Relaxed structures from a DFT study of CHOH adsorbed on Ru(0001) precovered with 1.9 (MeCp) per nm²

They can include metastable forms and reference structures, such as a clean host or a free molecule. Learned potentials proposed many of the starting structures, and made any amorphous part.

A slab (C19H23ORu100), relaxed in rev-vdW-DF2 with the first 50 atoms held:
143
Lattice="13.5531 0 0 -6.7765 11.7373 0 0 0 22.5" pbc="T T F"
Ru 0 1.565 6
Ru 2.711 1.565 6
Ru 5.421 1.565 6
Ru 8.132 1.565 6
Ru 10.842 1.565 6
Ru -1.355 3.912 6
Ru 1.355 3.912 6
Ru 4.066 3.912 6
Ru 6.777 3.912 6
Ru 9.487 3.912 6
Ru -2.711 6.26 6
Ru 0 6.26 6
Ru 2.711 6.26 6
Ru 5.421 6.26 6
Ru 8.132 6.26 6
Ru -4.066 8.607 6
Ru -1.355 8.607 6
Ru 1.355 8.607 6
Ru 4.066 8.607 6
Ru 6.776 8.607 6
Ru -5.421 10.955 6
Ru -2.711 10.955 6
Ru 0 10.955 6
Ru 2.711 10.955 6
Ru 5.421 10.955 6
Ru 1.355 0.782 8.138
Ru 4.066 0.782 8.138
Ru 6.777 0.782 8.138
Ru 9.487 0.782 8.138
Ru 12.198 0.782 8.138
Ru 0 3.13 8.138
Ru 2.711 3.13 8.138
Ru 5.421 3.13 8.138
Ru 8.132 3.13 8.138
Ru 10.843 3.13 8.138
Ru -1.355 5.477 8.138
Ru 1.355 5.477 8.138
Ru 4.066 5.477 8.138
Ru 6.777 5.477 8.138
Ru 9.487 5.477 8.138
Ru -2.711 7.825 8.138
Ru 0 7.825 8.138
Ru 2.711 7.825 8.138
Ru 5.421 7.825 8.138
Ru 8.132 7.825 8.138
Ru -4.066 10.172 8.138
Ru -1.355 10.172 8.138
Ru 1.355 10.172 8.138
Ru 4.066 10.172 8.138
Ru 6.777 10.172 8.138
Ru 10.846 1.567 10.237
Ru 1.355 8.61 10.249
Ru 0.005 1.568 10.277
Ru 2.714 1.563 10.267
Ru 5.418 1.57 10.261
Ru 8.134 1.572 10.267
Ru -1.361 3.918 10.282
Ru 1.364 3.909 10.263
Ru 4.062 3.898 10.274
Ru 6.776 3.909 10.281
Ru 9.476 3.913 10.272
Ru -2.719 6.268 10.287
Ru -0.005 6.27 10.27
Ru 2.705 6.259 10.267
Ru 5.415 6.265 10.283
Ru 8.127 6.266 10.264
Ru -4.069 8.612 10.263
Ru -1.363 8.61 10.258
Ru 4.068 8.594 10.273
Ru 6.774 8.603 10.257
Ru -2.709 10.947 10.275
Ru 5.423 10.946 10.285
Ru -5.418 10.954 10.291
Ru 0.002 10.959 10.275
Ru 2.709 10.955 10.294
Ru 1.365 0.74 12.327
Ru 4.081 0.788 12.322
Ru 6.75 0.812 12.316
Ru 12.224 0.754 12.321
Ru 0.003 3.116 12.344
Ru 5.414 3.123 12.325
Ru -1.383 5.483 12.313
Ru 4.092 5.453 12.307
Ru 6.761 5.497 12.33
Ru 9.464 5.51 12.322
Ru 8.089 7.814 12.335
Ru -4.106 10.168 12.331
Ru 1.356 10.179 12.325
Ru 4.068 10.168 12.346
Ru 6.792 10.189 12.334
Ru 9.479 0.776 12.361
Ru 10.821 3.136 12.356
Ru 1.386 5.471 12.371
Ru -2.711 7.824 12.436
Ru 0.013 7.816 12.362
Ru 2.744 7.817 12.392
Ru 5.442 7.789 12.44
Ru -1.357 10.202 12.368
Ru 2.725 3.112 12.455
Ru 8.108 3.145 12.456
C 4.045 8.079 13.96
C 10.428 1.626 14.408
C 0.325 4.511 14.421
C -0.277 9.313 14.413
C 9.091 1.069 14.473
C 8.161 2.218 14.541
C 1.785 2.683 14.533
C 0.363 3.058 14.466
C 10.355 3.085 14.469
C 1.678 5.032 14.491
C -1.928 7.644 14.533
C -0.465 7.872 14.472
C -2.58 8.927 14.512
O 4.043 9.483 14.476
C -1.56 9.996 14.506
C 8.918 3.438 14.573
C 2.595 3.869 14.59
H 11.315 1.06 14.715
H -0.557 5.088 14.714
H 0.663 9.79 14.723
H 4.055 7.409 14.839
H 4.951 9.667 14.803
H 2.113 1.72 14.931
H 8.979 5.585 14.934
H -3.585 9.099 14.905
H 4.108 0.04 15.047
H 8.887 0.115 14.963
H 7.163 2.142 14.978
H -0.406 2.468 14.967
H 11.1 3.66 15.028
H 1.924 5.974 14.987
H -2.368 6.768 15.01
H 0.24 7.242 15.017
H 4.496 4.817 15.054
H 5.874 0.203 15.182
H 7.399 4.838 15.233
H 4.486 3.052 15.255
C 8.484 4.673 15.316
C -1.743 11.244 15.329
C 3.878 3.962 15.375
H 8.746 4.573 16.387
H -1.804 10.995 16.406
H 3.649 4.091 16.45

A slab (C19H23ORu100), relaxed in rev-vdW-DF2 with the first 50 atoms held:
143
Lattice="13.5531 0 0 -6.7765 11.7373 0 0 0 22.5" pbc="T T F"
Ru 0 1.565 6
Ru 2.711 1.565 6
Ru 5.421 1.565 6
Ru 8.132 1.565 6
Ru 10.842 1.565 6
Ru -1.355 3.912 6
Ru 1.355 3.912 6
Ru 4.066 3.912 6
Ru 6.777 3.912 6
Ru 9.487 3.912 6
Ru -2.711 6.26 6
Ru 0 6.26 6
Ru 2.711 6.26 6
Ru 5.421 6.26 6
Ru 8.132 6.26 6
Ru -4.066 8.607 6
Ru -1.355 8.607 6
Ru 1.355 8.607 6
Ru 4.066 8.607 6
Ru 6.776 8.607 6
Ru -5.421 10.955 6
Ru -2.711 10.955 6
Ru 0 10.955 6
Ru 2.711 10.955 6
Ru 5.421 10.955 6
Ru 1.355 0.782 8.138
Ru 4.066 0.782 8.138
Ru 6.777 0.782 8.138
Ru 9.487 0.782 8.138
Ru 12.198 0.782 8.138
Ru 0 3.13 8.138
Ru 2.711 3.13 8.138
Ru 5.421 3.13 8.138
Ru 8.132 3.13 8.138
Ru 10.843 3.13 8.138
Ru -1.355 5.477 8.138
Ru 1.355 5.477 8.138
Ru 4.066 5.477 8.138
Ru 6.777 5.477 8.138
Ru 9.487 5.477 8.138
Ru -2.711 7.825 8.138
Ru 0 7.825 8.138
Ru 2.711 7.825 8.138
Ru 5.421 7.825 8.138
Ru 8.132 7.825 8.138
Ru -4.066 10.172 8.138
Ru -1.355 10.172 8.138
Ru 1.355 10.172 8.138
Ru 4.066 10.172 8.138
Ru 6.777 10.172 8.138
Ru 2.706 1.554 10.25
Ru 0.002 1.568 10.284
Ru 5.416 1.563 10.282
Ru 8.132 1.561 10.254
Ru 10.853 1.571 10.269
Ru -1.354 3.91 10.273
Ru 1.359 3.908 10.281
Ru 4.064 3.913 10.255
Ru 6.763 3.912 10.276
Ru 9.493 3.912 10.292
Ru -2.706 6.253 10.265
Ru -0.002 6.25 10.29
Ru 2.723 6.262 10.276
Ru 5.421 6.268 10.258
Ru 8.134 6.272 10.283
Ru -4.061 8.612 10.259
Ru -1.353 8.604 10.255
Ru 1.36 8.613 10.274
Ru 4.065 8.612 10.267
Ru 6.77 8.615 10.257
Ru -2.715 10.942 10.294
Ru 0.001 10.947 10.28
Ru 2.709 10.95 10.262
Ru -5.422 10.956 10.269
Ru 5.422 10.955 10.276
Ru 1.327 0.793 12.334
Ru 4.07 0.754 12.332
Ru 6.758 0.772 12.316
Ru 9.478 0.796 12.338
Ru 12.25 0.751 12.334
Ru 8.138 3.134 12.34
Ru 1.366 5.52 12.322
Ru 6.776 5.498 12.313
Ru 9.457 5.476 12.339
Ru 0.011 7.797 12.328
Ru 2.7 7.807 12.314
Ru 5.409 7.827 12.313
Ru -1.337 10.181 12.319
Ru 6.774 10.185 12.324
Ru 0.05 3.088 12.408
Ru 2.696 3.122 12.389
Ru 5.442 3.127 12.352
Ru 10.822 3.115 12.448
Ru -1.327 5.548 12.403
Ru 4.073 5.487 12.438
Ru -2.692 7.812 12.449
Ru 8.124 7.815 12.359
Ru -4.047 10.175 12.386
Ru 1.361 10.164 12.438
Ru 4.085 10.162 12.404
H 9.459 3.847 13.475
C -1.331 3.928 13.624
C 3.971 2.676 14.423
C -5.081 9.2 14.434
C 9.391 0.413 14.457
C 5.261 3.371 14.484
C 2.882 3.629 14.502
C 4.925 4.811 14.499
C 3.495 4.976 14.539
C -3.59 7.388 14.535
C 8.532 7.746 14.471
C -3.735 9.739 14.501
C 2.149 9.833 14.544
C 1.549 11.137 14.519
C 3.875 11.412 14.452
C -2.801 8.589 14.587
C 3.625 9.989 14.552
H 11.596 0.132 14.77
H 3.871 1.635 14.751
H 7.596 9.773 14.751
H 5.624 5.55 14.9
H -3.244 6.435 14.944
H 0.557 11.353 14.918
H 9.304 1.374 14.97
H 1.942 3.399 15.007
O -1.309 3.988 14.991
H 2.999 5.828 15.005
H 7.771 7.149 14.979
H 1.668 8.956 14.982
H -0.933 9.593 15.027
H -3.52 10.674 15.025
H 7.333 3.34 15.125
H 4.371 8.015 15.051
H 6.518 1.76 15.181
H -0.874 7.825 15.215
C 6.377 2.839 15.348
H -0.624 4.639 15.252
H 5.55 9.325 15.281
C -1.511 8.712 15.352
C 4.487 9.064 15.373
H 6.147 2.993 16.42
H -1.725 8.83 16.432
H 4.209 9.13 16.442

A slab (C19H23ORu100), relaxed in rev-vdW-DF2 with the first 50 atoms held:
143
Lattice="13.5531 0 0 -6.7765 11.7373 0 0 0 22.5" pbc="T T F"
Ru 0 1.565 6
Ru 2.711 1.565 6
Ru 5.421 1.565 6
Ru 8.132 1.565 6
Ru 10.842 1.565 6
Ru -1.355 3.912 6
Ru 1.355 3.912 6
Ru 4.066 3.912 6
Ru 6.777 3.912 6
Ru 9.487 3.912 6
Ru -2.711 6.26 6
Ru 0 6.26 6
Ru 2.711 6.26 6
Ru 5.421 6.26 6
Ru 8.132 6.26 6
Ru -4.066 8.607 6
Ru -1.355 8.607 6
Ru 1.355 8.607 6
Ru 4.066 8.607 6
Ru 6.776 8.607 6
Ru -5.421 10.955 6
Ru -2.711 10.955 6
Ru 0 10.955 6
Ru 2.711 10.955 6
Ru 5.421 10.955 6
Ru 1.355 0.782 8.138
Ru 4.066 0.782 8.138
Ru 6.777 0.782 8.138
Ru 9.487 0.782 8.138
Ru 12.198 0.782 8.138
Ru 0 3.13 8.138
Ru 2.711 3.13 8.138
Ru 5.421 3.13 8.138
Ru 8.132 3.13 8.138
Ru 10.843 3.13 8.138
Ru -1.355 5.477 8.138
Ru 1.355 5.477 8.138
Ru 4.066 5.477 8.138
Ru 6.777 5.477 8.138
Ru 9.487 5.477 8.138
Ru -2.711 7.825 8.138
Ru 0 7.825 8.138
Ru 2.711 7.825 8.138
Ru 5.421 7.825 8.138
Ru 8.132 7.825 8.138
Ru -4.066 10.172 8.138
Ru -1.355 10.172 8.138
Ru 1.355 10.172 8.138
Ru 4.066 10.172 8.138
Ru 6.777 10.172 8.138
Ru 10.848 1.57 10.236
Ru -4.072 8.61 10.246
Ru 0.005 1.573 10.282
Ru 2.717 1.566 10.266
Ru 5.419 1.567 10.271
Ru 8.135 1.571 10.269
Ru -1.356 3.919 10.273
Ru 1.366 3.914 10.261
Ru 4.063 3.902 10.276
Ru 6.779 3.91 10.281
Ru 9.476 3.91 10.266
Ru -2.714 6.259 10.286
Ru -0.003 6.269 10.268
Ru 2.712 6.261 10.275
Ru 5.416 6.264 10.284
Ru 8.123 6.263 10.267
Ru -1.361 8.613 10.265
Ru 1.348 8.609 10.255
Ru 4.067 8.595 10.269
Ru 6.771 8.606 10.255
Ru -2.71 10.948 10.277
Ru 5.422 10.947 10.286
Ru -5.417 10.956 10.285
Ru -0.005 10.955 10.28
Ru 2.709 10.954 10.285
Ru 1.348 0.762 12.318
Ru 4.088 0.801 12.32
Ru 6.767 0.791 12.313
Ru 12.226 0.754 12.321
Ru 0.004 3.123 12.35
Ru 5.417 3.123 12.326
Ru 10.825 3.14 12.345
Ru -1.365 5.491 12.319
Ru 4.097 5.453 12.313
Ru 6.765 5.498 12.331
Ru 9.476 5.491 12.315
Ru 0.051 7.839 12.325
Ru 8.077 7.811 12.33
Ru 1.352 10.165 12.311
Ru 4.07 10.17 12.342
Ru 6.775 10.2 12.327
Ru 9.487 0.773 12.366
Ru 1.378 5.49 12.371
Ru -2.708 7.815 12.356
Ru 2.714 7.825 12.413
Ru 5.453 7.787 12.443
Ru -4.065 10.171 12.39
Ru 2.722 3.121 12.466
Ru 8.107 3.136 12.456
Ru -1.326 10.182 12.468
C 4.054 8.104 13.947
C 10.405 1.551 14.415
C 0.26 4.483 14.419
C -3.729 8.823 14.427
C 9.052 1.05 14.483
C 8.162 2.231 14.545
C 1.811 2.729 14.55
C 0.369 3.035 14.474
C 10.388 3.015 14.457
C 1.586 5.072 14.491
C -2.444 8.134 14.466
C -1.412 9.185 14.533
O 4.072 9.504 14.471
C -3.509 10.257 14.499
C 8.967 3.42 14.564
C 2.557 3.957 14.594
C -2.044 10.476 14.593
H 11.272 0.958 14.727
H -0.646 5.029 14.708
H -4.666 8.351 14.737
H 4.044 7.43 14.824
H 4.994 9.682 14.764
H 8.805 0.091 14.943
H 9.117 5.567 14.878
H -0.415 8.999 14.94
H 4.896 0.86 15.035
H 2.185 1.795 14.976
H 7.164 2.195 14.984
H -0.375 2.406 14.964
H 11.148 3.563 15.023
H 4.423 4.999 15.008
H 1.766 6.026 14.995
H -2.325 7.179 14.983
H -4.212 10.914 15.018
H 7.508 4.891 15.211
H 4.491 3.245 15.264
C 8.586 4.684 15.285
H -0.394 11.662 15.326
C 3.842 4.129 15.36
C -1.491 11.627 15.389
H 3.618 4.286 16.433
H 8.861 4.6 16.354
H -1.773 11.515 16.454
